Formula & Space group & Case & experiment & Method & Remark & Result \\
\hline
HfTaSSe$_3$ & - & isolated sheet & - & AM05 & - & work function 4.87 eV \\
Pb2SnTiO6 & R3m & - & - & PBEsol & - & volume per atom 13.0 A^3/atom \\
chalcopyrite copper gallium telluride & I-42d & -1.6% biaxial strain in the (001) plane & - & PW91 & - & strain energy 3.173 meV atom⁻¹; half-trace of the in-plane stress tensor (compression negative) -1.183 GPa \\
WAl$_2$ & Fm-3m & - & - & PBE & without LO-TO splitting & highest-frequency Γ mode without LO–TO splitting 276 cm^-1 \\
aluminium sulfide & R3 & - & - & LDA & - & effective mass of electrons 0.25 m_0 \\
B2 PdIn & - & at 10 GPa & - & PBE & - & volume per atom 16.8 A^3/atom \\
ordered Mg$_{0.4}$Cd$_{0.6}$O & I-4m2 & - & - & vdW-DF-cx & - & volume per atom 14.6 A^3/atom \\
Zn$_2$HfPbO$_6$ & R3 & - & - & SevenNet-0 (machine-learned potential) & - & lowest q = 0 optical phonon frequency ν$_{opt}$ (minus sign if imaginary) 59.33 cm^-1 \\
Cd2AsCl & R-3m & - & - & MACE-MPA-0 (machine-learned potential) & - & volume per atom 25.0 A^3/atom \\
perovskite potassium nickel trifluoride & Pm-3m & - & highest zone-centre phonon = 446 cm⁻¹ (cubic perovskite, infrared-active stretching mode, infrared spectroscopy) & CHGNet 0.3.0+D3(BJ) (machine-learned potential) & without LO-TO splitting & highest-frequency Γ mode without LO–TO splitting 299 cm^-1 \\
Ga$_4$Al$_2$N$_3$P$_3$ & P3m1 & -1% biaxial strain in the (0001) plane & - & PBEsol & - & lattice strain Δd/d$_0$ of the (0001) planes 0.522 % \\
TiHf$_2$C$_2$N & I4mm & -4.5% uniaxial strain along [110] & - & LAK & - & near-Fermi-level density of states (DOS, window half-width ≈ 0.2 eV) 0.203 states/eV per atom \\
Hf2W2N5 & C2/m & +1.5% biaxial strain in the (001) plane & - & LDA & - & near-Fermi-level density of states (DOS, window half-width ≈ 0.2 eV) 0.217 states/eV per atom; strain energy 8.639 meV atom⁻¹; half-trace of the in-plane stress tensor (compression negative) 8.454 GPa \\
Zn$_2$TiSiO$_6$ & P4/mmm & - & - & SevenNet-l3i5 (machine-learned potential) & - & G$_H$ 80.48 GPa; Hill-averaged Young's modulus 214.1 GPa; C$_{11}$ 338.1 GPa; C$_{12}$ 175.0 GPa; C$_{13}$ 140.5 GPa; C$_{33}$ 307.8 GPa \\
Ga5Al3Se8 & P3m1 & +1% biaxial strain in the (0001) plane & - & PBE+D3(BJ) & - & volume per atom 24.9 A^3/atom \\
Mo2PtAg & Pmm2 & - & - & PBE & - & volume per atom 15.8 A^3/atom \\